Simulation summary

HSE06 on r2SCAN geometries gives an O atom (bonded to 4 In; 2.77 Å from the defect) at an O vacancy holding one H (charge +1; as H on metal; the missing O was bonded to 3 In and 1 Zn; nearest metals In at 2.2 Å, In at 2.3 Å, Zn at 2.5 Å, In at 2.6 Å and Ga at 3.3 Å) in amorphous 4:1:1 indium-gallium-zinc oxide (remark: such values missed their lab check; a learned potential made the glass) a ¹⁷O quadrupole coupling constant (C_Q) of 2.86 MHz.
r2SCAN predicts that an O atom (bonded to 1 In and 2 Ga; 3.03 Å from the defect) at an O vacancy (charge 0; the missing O was bonded to 2 In and 1 Ga; nearest metals In at 1.6 Å, Ga at 1.7 Å, In at 2.6 Å, In at 3.3 Å and In at 3.6 Å) in amorphous indium gallium oxide with an atomic In:Ga ratio of 2:1 (remark: such values missed their lab check; a learned potential made the glass) has a ¹⁷O quadrupole coupling constant (C_Q) of 5.58 MHz and an asymmetry parameter of the nuclear quadrupole interaction of 0.27.
r2SCAN with semicore states gives an O atom (bonded to 2 In and 1 Ga at 1.80 to 2.15 Å) in amorphous In-Ga oxide (In:Ga = 1:5) (defect-free, quenched sample 3) (remark: such values missed their lab check; a learned potential made the glass) a ¹⁷O quadrupole coupling constant (C_Q) of 5.14 MHz.
LAK on r2SCAN geometries gives an O atom (bonded to 3 Ga; 2.42 Å from the defect) at an O vacancy (charge 0; the missing O was bonded to 3 Ga; nearest metals Ga at 1.4 Å, Ga at 1.9 Å, Ga at 2.7 Å, Zn at 3.2 Å and Ga at 3.5 Å) in amorphous gallium zinc oxide with an atomic Ga:Zn ratio of 2:1 (remark: such values missed their lab check; a learned potential made the glass) a ¹⁷O quadrupole coupling constant (C_Q) of 4.65 MHz.
LAK on r2SCAN geometries gives an O atom (bonded to 3 Ga; 2.88 Å from the defect) at interstitial H (charge -1; as a hydroxyl; nearest metals Ga at 2.5 Å, Ga at 2.6 Å, Ga at 2.9 Å, Ga at 3.2 Å and Ga at 3.2 Å) in amorphous Ga2O3 (remark: such values missed their lab check; a learned potential made the glass; it may ionize in a larger cell; metals trap two of the electrons) a ¹⁷O quadrupole coupling constant (C_Q) of 4.65 MHz.
r2SCAN with semicore states predicts that an O atom (bonded to 1 In, 1 Ga and 1 Zn at 1.84 to 2.20 Å) in amorphous In-Ga-Zn oxide (In:Ga:Zn = 2:3:1) (defect-free, quenched sample 6) (remark: such values missed their lab check; a learned potential made the glass) has a ¹⁷O quadrupole coupling constant (C_Q) of 4.23 MHz.
r2SCAN gives an O atom (bonded to 1 In and 2 Ga; 2.94 Å from the defect) at an O vacancy holding one H (charge +1; as H on metal; the missing O was bonded to 1 In and 2 Ga; nearest metals Ga at 1.9 Å, In at 2.3 Å, Ga at 2.5 Å, Ga at 2.8 Å and Ga at 3.5 Å) in amorphous indium gallium oxide with an atomic In:Ga ratio of 1:2 (remark: such values missed their lab check; a learned potential made the glass) a ¹⁷O quadrupole coupling constant (C_Q) of 5.21 MHz and an asymmetry parameter of the nuclear quadrupole interaction of 0.08.
HSE06 on r2SCAN geometries predicts that an O atom (bonded to 2 In and 2 Zn; 2.68 Å from the defect) at an O vacancy (charge +2; the missing O was bonded to 2 In and 2 Zn; nearest metals In at 2.4 Å, In at 2.4 Å, Zn at 2.6 Å, Zn at 3.4 Å and Zn at 3.5 Å) in amorphous 2:1:3 indium-gallium-zinc oxide (remark: such values missed their lab check; a learned potential made the glass) has a ¹⁷O quadrupole coupling constant (C_Q) of -1.68 MHz.